Compound; Space group; System; Functional; Remark; Result
ordered Al0.75Ga0.25GeSe; Pm; -; PBEsol+D3(BJ); doubtful: it includes the strain energy of another functional's geometry; energy of mixing from GaGeSe and AlGeSe in the R-3m structure -1.751 meV/atom
TaVSi(100) slab; P4/nmm; 15.8 Å thin film; PBEsol; -; work function 4.5 eV
Sc3AgIn2(10-10) slab; P-3m1; 8.5 Å thin film; HSE06; -; density of states within about 0.2 eV of the Fermi level 0.612 states/eV per atom
Ba2AgO6I; R-3; -; r2SCAN; -; "lattice constant a 6.035 Å; lattice constant c 14.48 Å"